First-principles data

## Hf3SnO8 (P2), Al on Hf's site, site 1c at 0.5 0.5 0
r2SCAN with HSE06 band edges results
number of unpaired electrons (q = +2): 1
number of unpaired electrons (q = +1): 0.00
number of unpaired electrons (q = 0): 1
number of unpaired electrons (q = -1): 0.00

## CaAlTaO5 (C2/c), Al vacancy
r2SCAN with HSE06 band edges results
number of unpaired electrons (q = -2): 1
number of unpaired electrons (q = -3): 0.00

## molybdenite (moly disulfide) (P63/mmc), Re replacing Mo
r2SCAN+rVV10 with HSE06 band edges results
number of unpaired electrons (q = +1): 0.00
number of unpaired electrons (q = 0): 1
number of unpaired electrons (q = -1): 0.00

## K2ZrGe2O7 (C2/c), Al on Zr's site
r2SCAN with HSE06 band edges results
number of unpaired electrons (q = +1): 0.00
number of unpaired electrons (q = 0): 1
number of unpaired electrons (q = -1): 0.00

## C11H10O3 (P21), H vacancy defect, 2a (0.08, 0.06, 0.48)
r2SCAN+rVV10 with HSE06 band edges results
remark: further charges may be stable
number of unpaired electrons (q = 0): 1

## half-Heusler TaRuSb, Sb vacancy defect
r2SCAN with HSE06 band edges results
remark: further charges may be stable
number of unpaired electrons (q = +1): 0.00
number of unpaired electrons (q = 0): 1
number of unpaired electrons (q = -1): 2
number of unpaired electrons (q = -2): 1

## SrCaZnP2 (Cmc21), O replacing P, 4a (0, 0.42, 0.8)
r2SCAN with HSE06 band edges results
remark: further charges may be stable
number of unpaired electrons (q = +1): 0.00
number of unpaired electrons (q = 0): 1

## BaZn3V2O8(OH)2 (R-3m), Al replacing Zn
r2SCAN with HSE06 band edges results
remark: further charges may be stable; By its imaginary polar vibration the perfect crystal would distort at 0 K, and these numbers are for the undistorted form
number of unpaired electrons (q = +1): 0.00
number of unpaired electrons (q = 0): 1

## AgTaS3 (Cmcm), interstitial Ta
r2SCAN with HSE06 band edges results
remark: further charges may be stable
number of unpaired electrons (q = +2): 1

## CuAu-I ordered InGaAs2 (P-4m2), interstitial Ga
r2SCAN+rVV10 with HSE06 band edges results
remark: further charges may be stable
number of unpaired electrons (q = +2): 1
number of unpaired electrons (q = +1): 0.00

## Cu2MgO4 (I41/a), O vacancy defect
r2SCAN with HSE06 band edges results
remark: further charges may be stable
number of unpaired electrons (q = +2): 0.00
number of unpaired electrons (q = +1): 1
number of unpaired electrons (q = 0): 0.00

## AgCuGa2Se4 (I-4), Se vacancy defect
r2SCAN with HSE06 band edges results
number of unpaired electrons (q = +2): 0.00
number of unpaired electrons (q = 0): 0.00
number of unpaired electrons (q = -1): 1

## Y3ScO6 (R-3), Cl replacing O, Wyckoff site 18f, x = 0.03, y = 0.21, z = 0.4
r2SCAN with HSE06 band edges results
number of unpaired electrons (q = +1): 0.00
number of unpaired electrons (q = 0): 1
number of unpaired electrons (q = -1): 0.00

## TiSn7O16 (Immm), Ti vacancy defect
r2SCAN with HSE06 band edges results
number of unpaired electrons (q = +4): 0.00
number of unpaired electrons (q = +2): 0.00
number of unpaired electrons (q = +1): 1
number of unpaired electrons (q = 0): 0.00
number of unpaired electrons (q = -3): 1
number of unpaired electrons (q = -4): 0.00

## MgMo3S4 (P-1), S vacancy, site 2i at 0.4 0.21 0.14
r2SCAN with HSE06 band edges results
number of unpaired electrons (q = 0): 0.00
number of unpaired electrons (q = -1): 1

## caesium hexafluorozirconate (P-3m1), Al replacing Zr
r2SCAN with HSE06 band edges results
remark: further charges may be stable
number of unpaired electrons (q = 0): 1
number of unpaired electrons (q = -1): 0.00

## SrGa2O4 (P21/c), Si on Ga's site, site 4e at 0.22 0.56 0.37
r2SCAN with HSE06 band edges results
remark: further charges may be stable
number of unpaired electrons (q = +1): 0.00
number of unpaired electrons (q = 0): 1

## CaAl2SiO6 (Cc), Ca vacancy
r2SCAN with HSE06 band edges results
number of unpaired electrons (q = -1): 1
number of unpaired electrons (q = -2): 0.00

## kesterite AZTS, N replacing S
r2SCAN with HSE06 band edges results
number of unpaired electrons (q = 0): 1
number of unpaired electrons (q = -1): 0.00

## ilmenite-type TiSnO3 (R-3), interstitial Sn
r2SCAN+rVV10 with HSE06 band edges results
remark: further charges may be stable
number of unpaired electrons (q = +2): 0.00
number of unpaired electrons (q = +1): 1

## NASICON-type rubidium zirconium phosphate, interstitial Rb
r2SCAN with HSE06 band edges results
remark: further charges may be stable
number of unpaired electrons (q = +1): 0.00
number of unpaired electrons (q = 0): 1

## LiAsF6 (R-3), Ge on As's site
r2SCAN with HSE06 band edges results
remark: further charges may be stable
number of unpaired electrons (q = 0): 1
number of unpaired electrons (q = -1): 0.00

## LaZn3As3 (Pnma), Zr on La's site
r2SCAN with HSE06 band edges results
remark: further charges may be stable
number of unpaired electrons (q = +1): 0.00
number of unpaired electrons (q = 0): 1

## BaGa4O7 (Pmn21), Mg replacing Ga, Wyckoff 4b, (x, y, z) = (0.25, 0.19, 0.48)
r2SCAN with HSE06 band edges results
number of unpaired electrons (q = +3): 2
number of unpaired electrons (q = +1): 0.00
number of unpaired electrons (q = 0): 1
number of unpaired electrons (q = -1): 0.00

## tungstia (P21/c), Si replacing W
r2SCAN with HSE06 band edges results
number of unpaired electrons (q = +1): 1
number of unpaired electrons (q = 0): 0.00
number of unpaired electrons (q = -2): 0.00

## BaPdTeO6 (P312), Pd vacancy
r2SCAN with HSE06 band edges results
remark: further charges may be stable
number of unpaired electrons (q = 0): 0.00
number of unpaired electrons (q = -1): 1
number of unpaired electrons (q = -2): 0.00
number of unpaired electrons (q = -3): 1
number of unpaired electrons (q = -4): 0.00

## Zn3BeO4 (Pmn21), interstitial O
r2SCAN with HSE06 band edges results
remark: further charges may be stable
number of unpaired electrons (q = +1): 1
number of unpaired electrons (q = 0): 0.00
number of unpaired electrons (q = -2): 0.00

## La3SbO3 (C2/m), Cl replacing O, 4i position, fractional coordinates 0.06, 0, 0.2
r2SCAN with HSE06 band edges results
number of unpaired electrons (q = +1): 0.00
number of unpaired electrons (q = 0): 1
number of unpaired electrons (q = -1): 0.00

## Sc2W3O12 (Pbcn), Sc on W's site, site 8d at 0.14 0.4 0.38
r2SCAN with HSE06 band edges results
remark: further charges may be stable
number of unpaired electrons (q = +3): 2
number of unpaired electrons (q = +2): 1
number of unpaired electrons (q = 0): 1
number of unpaired electrons (q = -1): 0.00
number of unpaired electrons (q = -3): 0.00

## RuSe2 (Pa-3), O on Se's site
r2SCAN with HSE06 band edges results
remark: further charges may be stable
number of unpaired electrons (q = +4): 0.00
number of unpaired electrons (q = +3): 1
number of unpaired electrons (q = 0): 0.00

## RbCu2VS4 (Ama2), V on Cu's site, site 4b at 0.25 0.4 0.25
r2SCAN with HSE06 band edges results
remark: further charges may be stable
number of unpaired electrons (q = +2): 2
number of unpaired electrons (q = -1): 1

## Sr2Hf3O8 (C2/m), Hf vacancy defect, 4h site at (0, 0.26, 0.5)
r2SCAN with HSE06 band edges results
remark: further charges may be stable
number of unpaired electrons (q = -4): 0.00